First-principles data

Q: What does HSE give for the (001) monoclinic NTiZr surface [C2/m] (film 19.7 angstroms in thickness)?
A: The work function is 3.77 eV.

Task: estimate the HSEsol+SOC result for the (110) tetragonal AgBa₂ surface [I4/mmm] (film 11.5 angstroms in thickness) (remark: doubtful: it includes the strain energy of another functional's geometry).
Answer: specific surface energy 0.40 J m⁻²

Q: What does MACE-MPA-0 (machine-learned potential) give for Fe5AlSi4 [P4/mmm]?
A: The G_Hill is 147.3 GPa, the aggregate Young's modulus Y (VRH) is 378.4 GPa, the stiffness matrix element C11 is 485.7 GPa, the stiffness matrix element C12 is 195.8 GPa, the stiffness matrix element C13 is 204.5 GPa and the stiffness matrix element C33 is 454.7 GPa.

Task: estimate the r²SCAN result for the (110) cubic CoHfRuZr surface [F4̄3m] (film 4.5 angstroms in thickness).
Answer: specific surface energy 2.06 J m⁻²

Q: What does r2SCAN-L give for the (111) cubic H₆Na₂Pd surface [Fm3̄m] (film 12.5 angstroms in thickness) (remark: doubtful: it includes the strain energy of another functional's geometry)?
A: The specific surface energy is 0.22 J m⁻².

Task: estimate the AM05 result for Sr2RhPt3Si4 [P-4m2].
Answer: D(E) averaged from about 0.4 eV below to about 0.4 eV above EF 0.479 states/eV per atom

Q: What does r²SCAN give for the (001) surface of LuPtAl [Pnma] (11.5 Å film)?
A: The work function is 3.43 eV.

Q: What does MS0 give for a Ga atom occupying a Zn lattice site (GaZn) (next to 6 La and 3 Mg) in trigonal LaMgZn [P31m] (1/9 substitution) (remark: doubtful: it includes the strain energy of another functional's geometry)?
A: The energy of substitution is -0.71 eV.

Task: estimate the r2SCAN+rVV10 result for a sheet of WMoS2Te2 [Pm] (3 layers) (remark: doubtful).
Answer: conduction band minimum below the vacuum level 5.07 eV

Q: What does PET-MAD-S 1.6 (machine-learned potential) give for the (001) tetragonal Al₂Ti surface [I4₁/amd] (film 6.0 angstroms in thickness)?
A: The specific surface energy is 1.71 J m⁻².

Q: What does r²SCAN give for the (001) surface of Nb [Cccm] (21.6 Å film)?
A: The work function is 4.57 eV.
When Nb (bcc, Im-3m) is measured, the work function is 4.02 eV (single crystal, (001) face).

Task: estimate the HSEsol result for the (010) monoclinic GeS₃Sc₆Se₂ surface [C2/m] (film 11.2 angstroms in thickness).
Answer: calculated Eg 0.00 eV